compound  space group  functional  remark  product ρλ of resistivity and mean free path (constant mean free path, along a) [×10⁻¹⁶ Ω m²]  product ρλ of resistivity and mean free path (constant mean free path, along c) [×10⁻¹⁶ Ω m²]  product ρλ of resistivity and mean free path (constant mean free path, averaged over directions) [×10⁻¹⁶ Ω m²]
cobalt platinum oxide CoPtO<sub>2</sub>  R-3m  LAK  not checked against measurements  14.9  25200  22.4